Computed values

## alpha-quartz SiO2 (P3221), interstitial C, charge -2, atom: O with 1 C at 1.45 Å and 1 Si at 1.72 Å, part of the defect
r²SCAN results
O Bader charge q (ground state): -1.34 e
shift in the QTAIM atomic charge of O from its value in the defect-free crystal: 0.28 e

## gas-phase reaction ZrCl3(OEt) → ZrCl3(OH) + C2H4
ωB97M(2)//PBE0-D3(BJ) results
remark: not checked against measurements
ΔH^‡(298 K), single step: 248.5 kJ/mol

## clean p(2×2)-reconstructed Si(100) surface with asymmetric dimers, band of the Si-Cl stretch of Cl bonded to Si (mixed with the motion of the slab's own bonds; one mode per cell) at the reacting site after the step SiMe3Cl → SiMe3* + Cl*, 1.2 nm² cell
rev-vdW-DF2 results
remark: the product may have lower forms
mean bond length ⟨r⟩ of the stretching bonds: 2.111 angstrom

## monoclinic HfO2 (P21/c), interstitial F next to interstitial H, charge 0, atom: F with 3 Hf at 2.11 to 2.46 Å and 6 O at 2.24 to 2.57 Å, part of the defect
PBEsol ΔSCF on r2SCAN geometries results
remark: such values missed their lab check, which had only other elements
F 1s core-level shift with respect to F_O in the +1 charge state: -1.77 eV

## regular Si–O bond near the interface between amorphous SiO2 and amorphous La2O3 on top of it, 2.7 Å into the amorphous SiO2 from interface 1, total charge 0, reaction: Si-O + a free H atom → Si• + H-O
LC-ωPBE results
remark: one path at one site in one model; an end point may not be fully relaxed; may include a change elsewhere in the stack; not checked against measurements
energy of the initial state relative to the neutral site alone and a free H atom: 0.27 eV

## self-trapped holes (a peroxide at charge +2) in amorphous InGaZnO4 (cooled at 270 K/ps), on atoms within a few Å of an O site at the top of the valence band, originally bonded to Zn at 1.84 Å, Ga at 1.89 Å, Zn at 1.92 Å, Fermi level at the conduction band minimum, against the perfect film
HISS results
remark: a learned potential made the glass; not checked against measurements, and a related check on crystals missed; one site in one model
E^f (q = +2): 4.33 eV

## elementary step Al(CH3)3Cl* → Al(CH3)3* + Cl* at the Al/Ni-terminated (110) surface of NiAl
RPBE//rev-vdW-DF2 results
remark: only an estimate, as no saddle converged
forward barrier Ea,fwd, referenced to the adsorbed reactant: 0.20 eV

## Hf0.5Zr0.5O2 in the polar orthorhombic Pca2_1 structure with La replacing 6.25% and Ge replacing 3.12% of the cations, charge-balanced by vacancies on 1.56% of the O sites, stress-free, one quasi-random Zr15Hf14La2GeO63 cell, uniform polarization reversal through the tetragonal structure
GGA-PBEsol results
remark: not checked against measurements; includes an atom's hop to another site
switching barrier Eb: 33.2 meV per formula unit
end-point energy difference of the switching path (final minus initial) at fixed dopant arrangement: -3.3 meV per formula unit
ferroelectric polarization Ps along c, half of the total reversal 2P_s: 47.5 μC cm⁻²

## alpha-quartz GeO2 (P3121), Si on Ge's site, with the pure elements as reservoirs
r2SCAN with HSE06 band edges results
remark: not checked against measurements
formation energy ΔEf with the Fermi level at the center of the bandgap: -3.69 eV
favored charge state for the Fermi level at the gap center: 0.00 e

## non-crystalline In–Ga–Zn oxide with [In]:[Ga]:[Zn] = 4:1:1, O atom (neighbours In at 2.14 Å (which has 5 O), In at 2.18 Å (5 O), In at 2.22 Å (4 O), In at 2.23 Å (5 O); 2.48 Å from the defect) at an O vacancy (charge 0; the missing O was bonded to 3 In; nearest metals In at 1.5 Å, In at 1.9 Å, In at 2.9 Å, In at 3.5 Å and In at 3.7 Å), 1 eV broadening, energy scale calibrated to ZnO's measured peak
r2SCAN with a full core hole results
remark: such values missed their lab check; a learned potential made the glass; the structure isn't a minimum in HSE06
leading-edge position of the O K-edge XAS at σ_abs = 0.25 Mb: 531.42 eV
center of mass of the O K-edge XAS spectrum between 528 and 548 eV: 538.30 eV
energy of the 1st of 2 peaks in the oxygen K-edge X-ray absorption spectrum: 533.2 eV
O K-edge absorption peak energy (2nd of 2 peaks): 539.5 eV

## CH3C(O)2CHC(C)O adsorbed on Mo(110)
RPBE//rev-vdW-DF2 results
remark: the same calculation in rev-vdW-DF2 missed its lab check
ΔE_form with CH4, H2O and H2 gases as the energy reference: 5.63 eV

## (102) orthorhombic RhSi surface (Pnma, #62), outer planes as cut: Si/Rh/Si/RhSi at depths of 0.0/0.3/0.4/0.8 Å, axes: 5.6 × 3.1 × 6.4 Å
optB88-vdW//rev-vdW-DF2 results
remark: not checked against measurements
surface energy γ (at mid-range chemical potentials): 2.0 J m⁻²

## a-Al2O3 (7.2 OH/nm²), reaction O-H* + Mo(NMe2)4 → O-Mo(NMe2)3* + HNMe2 (Mo(NMe2)4 = tetrakis(dimethylamido)molybdenum) at a full inhibitor layer of (dimethylamino)trimethylsilane (bound by SiMe3(NMe2) + H* → SiC3H9* + C2H7N; 2.7 per nm²), less one molecule per cell,, 1.11 nm² cell
rev-vdW-DF2//r2SCAN+rVV10 results
remark: not checked against measurements; its electronic state is in doubt; one patch of a glass that a learned potential made; the slab has a lower form
transition-state energy relative to the separated reactants: 0.51 eV
reaction barrier from the adsorbed state: 1.28 eV
change in transition-state energy due to the inhibitor (inhibited − uninhibited, most favorable site on each): 1.40 eV

## aqueous SiF3-OSi(OH)F2 + HF2⁻ reaction (Si–O cleavage, SiO2 cluster model), 3 further explicit waters, etchant at 1 mol/L, an alternative to the lowest path found, associative path
r2SCAN-D4/SMD//B3LYP-D4 results
remark: this method missed its lab check; rough, as a constrained structure stands in for a saddle
maximum Gibbs energy rise from the reactants or any minimum to a later transition state at 25 °C: 27.9 kJ/mol

## CHCHCHCHCHC adsorbed on CsCl-type RuSi(110) with Ru/Si termination
rev-vdW-DF2 results
total net Bader charge summed over the adsorbate atoms: -1.98 e
ΔΦ upon adsorption (1 adsorbate per 0.97 nm²): -0.67 eV
wavenumber of the stiffest harmonic adsorbate mode: 3083 cm-1

## amorphous phase of Zr2Al2O7, reaction Al-O + HF → Al-F + H-O of one molecule with one Al-O bond, lowest found in a search over such bonds
r2SCAN on r2SCAN+rVV10 geometries results
remark: the same calculation in r2SCAN+rVV10 missed its lab check on reaction energies; a learned potential made the glass; the search is unsure in glasses with a metal; the attacked bond doesn't fully break
energy of reaction from the separated gas molecule and glass, negative when energetically favored: -1.14 eV

## polar Pca2₁ phase of HfO2 with 6.25 cat.% Ti, (001) film at +2% biaxial strain, one quasi-random Hf30Ti2O64 cell, single domain, axis 1 the long one and 3 along the polarization as counted from fluorite
GGA-PBEsol results
remark: not checked against measurements
clamped-film piezoelectric coefficient d33,f along the film normal: -6.21 pm/V

## initially bare rutile SnO2(110), after replacing 3.1 O per nm² by 2 Cl each, reaction O(surface) + 2 HCl(g) → 2 Cl(surface) + H2O(g), 1.29 nm² cell
r2SCAN+rVV10 results
remark: not checked against measurements; sensitive to the slab's thickness
average ΔE of reaction over the coverage range from zero to the present coverage: -2.09 eV
avg. reaction energy, initial coverage 2.3 nm⁻², final coverage as stated: -1.50 eV

## Al2O3 on Al0.25Ga0.75N(0001), O atom (bonded to 3 Ga at 1.92 to 2.23 Å and 1 Al at 1.94 Å; 0.1 Å from the defect's centre; 1.4 Å into the Al0.25Ga0.75N from the interface at the Ga face (0001) of Al0.25Ga0.75N) at an N vacancy (charge +3; 1.5 Å into the Al0.25Ga0.75N from the interface at the Ga face (0001) of Al0.25Ga0.75N) in a stack
PBEsol ΔSCF on HSE06 geometries results
remark: atoms' shifts narrowly missed their lab check; one small model of the interface; the glass has partly ordered; includes a wider rearrangement of the stack; atoms move off their sites
final-state contribution to the O 1s core-level shift relative to the same atom without the defect: -0.78 eV

## amorphous phase of W39Si23N38, without spin, neighbours within 0.45 Å of the summed covalent radii
r²SCAN results
remark: a learned potential made the glass
mean number of Si neighbors around N: 1.37
mean number of W neighbors around N: 2.60
mean number of N neighbors around Si: 2.27
average Si-Si CN: 0.36
mean number of W neighbors around Si: 4.19
mean number of N neighbors around W: 2.60

## sinoite (Si2N2O), pair made of a N antisite on the O site and a missing O atom, charge 0, spin 1/2, about Cs symmetry, nucleus: Si with 1 O at 1.63 Å and 3 N at 1.72 Å, 4.16 Å from the atom with the most spin, mean of 2 alike
PBEsol on HSE06 geometries results
net spin within the atom's Voronoi cell: 0.005 electrons

## Ga-Zn-O in the amorphous phase (Ga:Zn at. ratio 1:5), Zn atom (bonded to 3 O; to 4 O without the defect; 2.41 Å from the defect) at an O vacancy holding two H (charge +2; as one H on metal and a hydroxyl; the missing O was bonded to 2 Ga and 1 Zn; nearest metals Ga at 1.4 Å, Zn at 1.9 Å, Ga at 2.3 Å, Zn at 3.6 Å and Zn at 3.6 Å)
LAK on r2SCAN geometries results
remark: such values missed their lab check; a learned potential made the glass; includes a lasting rearrangement of the glass
⁶⁷Zn quadrupolar coupling constant C_Q: 52.1 MHz

## non-crystalline In–Ga–Zn oxide with [In]:[Ga]:[Zn] = 2:1:2, O atom (bonded to 2 In and 2 Zn at 1.91 to 2.26 Å), defect-free, quenched sample 3
r²SCAN results
remark: such values missed their lab check; a learned potential made the glass
electric quadrupole coupling constant C_Q of the O-17 nucleus: 2.37 MHz
ηQ: 0.70

## reaction Co(EtCp)2* → Co(cyclo[C(CHCH3)CHCHCHCH])(EtCp)* + H* on Co(0001)
harmonic transition-state theory on optB88-vdW//rev-vdW-DF2 results
remark: the same calculation in rev-vdW-DF2 missed its lab check on barriers
lg(k_fwd/s⁻¹) at 200 °C: 6.2
lg(k_fwd/s⁻¹) at 300 °C: 7.4
lg(k_fwd/s⁻¹) at 400 °C: 8.3
log₁₀(k_−1/s⁻¹), reverse step, per site with θ = 1 for each reacting adsorbate, T = 300 °C: 1.9
log10 γ at 300 °C, γ = reaction probability per gas-surface collision: 0.0

## the gas-phase reaction TeH(OEt) → Te + EtOH
PBE0-D3(BJ) results
remark: not checked against measurements; spin-orbit coupling is treated only roughly
ΔH_298K for the reaction: 46.6 kJ/mol
ΔrS(298 K, 1 bar): 114 J/(mol K)

## AlH(CH3) adsorbed on O-precovered (16.7 nm⁻²) Al-terminated RuAl(100), 1.07 nm² cell
rev-vdW-DF2 results
remark: this method missed its lab check on clean surfaces; the surface itself rearranges; the layer rearranges into a lower form than its reference; an adsorbed state may be short-lived
E_f relative to Al(s) and CH4(g): -2.60 eV

## tetragonal (P42/nmc) Hf0.5Zr0.5O2 with Mg on 3.12% of the cation sites and compensating vacancies on 1.56% of the O sites, clamped to the polar phase's (001) plane at 0% biaxial strain, in its own lowest orientation, one quasi-random Zr16Hf15MgO63 cell
LDA results
remark: the same calculation in r2SCAN+rVV10 missed its lab check; the cell is held, and may deform if free; linear only in small fields
mean static dielectric constant at fixed strain: 52.2
out-of-plane static permittivity at fixed strain, fourfold axis in plane: 66.9
lowest principal clamped static permittivity ε^S: 19.6
ε2^S (static, ε1^S ≤ ε2^S ≤ ε3^S, principal values): 66.4
ε_max^S (static, largest principal value): 70.6

## AlMe2(OiPr) adsorbed on hydroxylated bixbyite Y2O3(111), with 3.1 bridging OH per nm², coverage 0.52 per nm², intact
ωB97M-V//r2SCAN+rVV10 results
remark: not checked against measurements; counts from the monomer, though the vapour can be largely dimers
adsorption energy (negative if bound): -3.64 eV

## clean Ge(100)-p(2×2) surface with asymmetric dimers, Hf atom (in Cl3Hf; bonded to 3 Cl, and to 2 Ge of the surface) of the adsorbed product of the step HfCl4 → HfCl3* + Cl*, coverage 0.78 per nm²
PBEsol ΔSCF on r2SCAN+rVV10 geometries results
remark: not checked against measurements; the product may have lower forms; less sure, as electrons probably drifted into a level that the hole pulls down; less sure for a transition metal in a compound
Hf 4f7/2 binding energy shift relative to Hf bonded to 4 Cl in gas-phase HfCl4: -2.86 eV

## V_O defect in a stack of a-SiO2 sandwiched between TaN(001) electrodes, with added O at an areal density of 4.0 nm⁻², 2.2 Å from the electrode's outer plane at interface 1, at a site bonded to 1 Si + 1 Ta, 8.0×10¹³ per cm²
GGA-PBEsol results
remark: one site in one model; only its sign was checked against measurements
electron barrier shift (positive for an increase in effective work function): 0.24 eV

## gas-phase reaction ScCl3(PMe3) → ScCl3 + PMe3
a collision-limit estimate on CCSD(T)//PBE0-D3(BJ) results
remark: not checked against measurements
log10 of an upper bound on the high-pressure rate constant in s⁻¹ at 200 °C: 0.9
log10 of an upper bound on the high-pressure rate constant in s⁻¹ at 300 °C: 4.0
log10 of an upper bound on the high-pressure rate constant in s⁻¹ at 400 °C: 6.1

## gas-phase dissociation ZrF(NMe2) → ZrF + NMe2
CCSD(T)//ωB97X-D3(BJ) results
remark: not checked against measurements; a ground state's spin is unsure
bond dissociation energy at 0 K: 3.74 eV